1. IrCl(CO)3* dissociation to Ir(CO)3* + Cl* on NH/Ir(111) with 5.8 NH species/nm², 1.03 nm² cell: optB88-vdW//rev-vdW-DF2 (remark: the same calculation in rev-vdW-DF2 missed its lab check on clean surfaces' barriers; a bond is so stretched that an adsorbate may be little more than its pieces; the layer rearranges into a higher form than its reference, and a lower one may exist; the saddle has no imaginary mode on a rigid slab) E_a from the adsorbed reactant 0.39 eV